DFT results

compound, symmetry, system, functional, remark, result
TlAl15As16S48, Cm, -, optB86b-vdW, -, enthalpy of formation -0.58 eV/atom
Sm3NS3, Pnma, -, GW (G0W0@r2SCAN), 4f levels left out, computed bandgap energy 2.50 eV
iron aluminum boride (Fe21Al2B6), Fm-3m, B_i center, r²SCAN, -, E_b of one added B atom -0.48 eV; relaxation volume of one B interstitial 4.6 Å^3; change in total magnetic moment of the cell on adding one B atom 0.42 Bohr magnetons
HfTeSe4, P2/m, -, vdW-DF-cx, -, volumetric mass density 6.61 g cm⁻³; energy relative to competing phases 47 meV per atom